DFT results

Formula	System	Functional	Remark	Result
α-cristobalite SiO2(101) with 4.9 F per nm²	etch step (*O)3SiF + H(g) → (*O)2SiHF + *O• (H• breaking the Si-O back bond, from the Si side), 1.63 nm² cell	HSE06-D3(BJ)//r²SCAN+rVV10 with a CCSD(T) cluster correction	this method missed its lab check on barriers; a lower path may exist; semilocal DFT tends to lower or remove radicals' barriers; the saddle may be that of another motion	forward barrier from the adsorbed state 2.04 eV; ΔE_TS vs. isolated reactants 2.03 eV; ΔE‡_rev 0.02 eV; overall E_a (max. rise from any state to a later state) 2.04 eV
H-terminated Si(001)-(2×1) under +3.0% in-plane strain	reaction Si3H8(g) + H* → SiH3* + Si2H6(g) (exchange with a surface group; the molecule's Si atom gives one of its own H atoms to the leaving group, and takes the surface's) at a surface Si atom, lateral cell area of 2.51 nm²	ωB97M-V//r²SCAN+rVV10	not checked against measurements	E_a (relative to the adsorbed state) 1.91 eV; energy of the transition state above the separated reactants 1.27 eV; energy barrier of the reverse surface reaction, from adsorbed products 1.89 eV; overall energy barrier including desorption (largest rise from any state to a later one) 1.91 eV
clean TiN(100)	reaction MoF6 → MoF5* + F* at a full inhibitor layer of butylphosphonic acid (bound by BuPO3H2 → PC4H10O3* + ½ H2; 5.6 per nm²), slab cell with a surface area of 1.78 nm²	rev-vdW-DF2//r²SCAN+rVV10	not checked against measurements; from a constrained structure, not a true saddle; its electronic state is in doubt; the adsorbed precursor is ionized, so this holds only at about one per cell	activation energy E_a referenced to the adsorbed state 6.78 eV
a-Al2O3 slab with 7.2 surface OH per nm²	reaction C2H5S2* + H* → ethanedithiol at a full inhibitor layer of 1,2-ethanedithiol (bound by ethanedithiol + OH* → C2H5S2* + H2O; 2.7 per nm²), slab cell with a surface area of 1.11 nm²	ωB97M-V//r²SCAN+rVV10	r2SCAN+rVV10 missed its lab check on layers' densities and losses; one patch of a glass that a learned potential made; the reference surface relaxed to a lower form; the slab has a lower form	activation barrier 0.47 eV; reaction energy ΔE, products in the adsorbed state 0.09 eV; reaction energy including product desorption 1.26 eV; reaction energy for desorption of the gaseous product 1.17 eV
(110) face of germanium capped with hydrogen atoms	reaction H* + H* → H2(g) (recombinative desorption) at two top atoms that surface each other across a trough (Ge-H and Sn-H), lateral cell area of 1.36 nm²	HSE06-D3(BJ)//r²SCAN+rVV10 with a ωB97M-V cluster correction	r2SCAN+rVV10 missed its lab check on barriers	activation energy 1.73 eV; energy barrier of the reverse surface reaction, from adsorbed products 0.04 eV; overall energy barrier including desorption (largest rise from any state to a later one) 1.83 eV
otherwise clean Si(001)-2×1 in which one Sb atom replaces the first atom's dimer partner	reaction H* + H* → H2(g) (recombinative desorption) at neighbouring atoms of two dimers in one row (Si-H and Si-H), lateral cell area of 2.36 nm²	rev-vdW-DF2//r²SCAN+rVV10	r2SCAN+rVV10 missed its lab check on barriers; a bare dimer is flat rather than buckled in some state	activation energy 2.02 eV; energy barrier of the reverse surface reaction, from adsorbed products 0.02 eV
otherwise H-terminated Ge(001)-(2×1)	reaction H2S(g) → SH* + H* (dissociative adsorption) at the two atoms of one dimer (bare Ge and bare Ge), lateral cell area of 2.56 nm²	RPBE//r²SCAN+rVV10	r2SCAN+rVV10 missed its lab check on barriers	E_a (relative to the adsorbed state) 0.30 eV; energy of the transition state above the separated reactants 0.07 eV; backward reaction barrier 1.24 eV
beta-Si3N4 (0001) surface, 6.0 NH2/nm² + 6.0 NH/nm²	reaction N-H* + SiMe3(NMe2) → N-SiMe3* + HNMe2 (first ligand exchange), lateral cell area of 1.50 nm²	RPBE//r²SCAN+rVV10	r2SCAN+rVV10 missed its lab check on barriers	E_a (relative to the adsorbed state) 2.22 eV; energy of the transition state above the separated reactants 2.48 eV; energy barrier of the reverse surface reaction, from adsorbed products 2.17 eV; overall energy barrier including desorption (largest rise from any state to a later one) 2.48 eV
clean Co(0001)	reaction Ru(tmm)(CO)3 → Ru(tmm)(CO)2* + CO* (Ru(tmm)(CO)3 = tricarbonyl(trimethylenemethane)ruthenium), slab cell with a surface area of 0.84 nm²	r²SCAN+rVV10	this method missed its lab check on barriers; the adsorbed molecule has a nearly broken bond	activation energy E_a referenced to the adsorbed state 0.34 eV
otherwise clean Si(001)-(2×1) surface	reaction SiH2Cl* → SiHCl* + H* (decomposition of an adsorbed fragment; the group's H moves to a surface Si atom that is three or more bonds from its site, and its Si atom bonds to a surface Si atom that is two bonds from its site) at the two atoms of one dimer (Ge-SiH2Cl and Ge-Cl), lateral cell area of 2.36 nm²	HSE06-D3(BJ)//r²SCAN+rVV10	r2SCAN+rVV10 missed its lab check on barriers; a lower path may exist; other bonds change too	activation energy 1.58 eV; backward reaction barrier 2.44 eV
a-HfO2 slab with 6.7 surface OH per nm²	reaction O-H* + EtI → O-C2H5* + HI (EtI = iodoethane), slab cell with a surface area of 1.19 nm²	rev-vdW-DF2//r²SCAN+rVV10	r2SCAN+rVV10 missed its lab check on barriers; one patch of a glass that a learned potential made; the saddle may be that of another motion	activation energy E_a referenced to the adsorbed state 1.10 eV; saddle-point energy relative to the isolated reactants 0.39 eV; largest on-path barrier, referenced to a local minimum along the path 1.07 eV
AlN(0001) with a mixed 3:1 NH2:NH3 termination, one group on every top Al atom	reaction N-H* + HfCl4 → N-HfCl3* + HCl, slab cell with a surface area of 1.00 nm²	HSE06-D3(BJ)//r²SCAN+rVV10	r2SCAN+rVV10 missed its lab check on barriers; the polar slab has an unscreened field	activation energy E_a referenced to the adsorbed state 1.06 eV; saddle-point energy relative to the isolated reactants -0.92 eV
bare Rh(111)	etch step ClF3(g) → Cl (on 3 Rh) + 2 F (each on 1 Rh) + F (on 3 Rh) (ClF3 breaking its Cl-F bond), 0.99 nm² cell	r²SCAN+rVV10	not checked against measurements; no saddle was found; r2SCAN+rVV10's magnetism here may be an artefact	E_TS − E_IS 0.00 eV
H-terminated 4H-SiC(000-1)	reaction H(g) + H* → H2(g) (abstraction by a radical) at a surface C atom, lateral cell area of 0.98 nm²	ωB97M-V//r²SCAN+rVV10	r2SCAN+rVV10 missed its lab check on barriers	E_a (relative to the adsorbed state) 0.22 eV; energy of the transition state above the separated reactants 0.31 eV; energy barrier of the reverse surface reaction, from adsorbed products 0.43 eV; overall energy barrier including desorption (largest rise from any state to a later one) 0.31 eV
bare (010) face of alpha-phase MoO3	ligand transfer O* + CF4 → O-CF3* + F*, which hands F to a top Mo atom (originally bonded to 6 O), A = 1.29 nm² per surface cell	rev-vdW-DF2//r²SCAN+rVV10	not checked against measurements; the slab may be too thin	activation energy E_a, referenced to the adsorbed state 2.96 eV; ΔE_TS (relative to the separated reactants) 2.84 eV; backward reaction barrier 2.37 eV; effective barrier, defined as the largest rise from any state to a later state 2.96 eV
clean Mo(110)	reaction CF3C2H4SH → C3H4F3S* + H* (by C-H scission), slab cell with a surface area of 1.12 nm²	RPBE//r²SCAN+rVV10	r2SCAN+rVV10 missed its lab check on barriers	activation energy E_a referenced to the adsorbed state 1.11 eV; saddle-point energy relative to the isolated reactants 0.37 eV
bare W(110)	reaction MoOCl4 → MoOCl3* + Cl* at a full inhibitor layer of trimethoxy(propyl)silane (bound by Si(nPr)(OMe)3 → SiC5H13O2* + CH2O* + ½ H2; 2.0 per nm²), 1.48 nm² cell	r²SCAN+rVV10	not checked against measurements; the adsorbed precursor is ionized, so this holds only at about one per cell; the inhibitors move aside, over an unknown barrier	activation energy E_a referenced to the adsorbed state 0.45 eV
clean GaAs(110)	reaction Sn (adatom) + Ga (top layer) → Sn (top layer) + Ga (adatom) (an adatom's exchange into the top layer), 1.35 nm² cell	HSE06-D3(BJ)//r²SCAN+rVV10	not checked against measurements	activation energy 1.24 eV; backward reaction barrier 1.36 eV
Cu native-oxide surrogate, Cu2O(100) with 5.6 bridging OH per square nanometer	reaction O-H* + Ru(EtCp)(dmpd) → O-Ru(EtCp)* + Hdmpd (Ru(EtCp)(dmpd) = (2,4-dimethylpentadienyl)(ethylcyclopentadienyl)ruthenium), slab cell with a surface area of 1.43 nm²	rev-vdW-DF2//r²SCAN+rVV10	r2SCAN+rVV10 missed its lab check on barriers; crowded by its periodic images; the saddle may be that of another motion	activation energy E_a referenced to the adsorbed state 1.24 eV
bare Ru(0001)	reaction APTES → Si(OEt)2(C3H8N)* + OEt* (APTES = (3-aminopropyl)triethoxysilane), 1.01 nm² cell	rev-vdW-DF2//r²SCAN+rVV10	r2SCAN+rVV10 missed its lab check on barriers; crowded by its periodic images	activation energy E_a referenced to the adsorbed state 0.10 eV; saddle-point energy relative to the isolated reactants -2.02 eV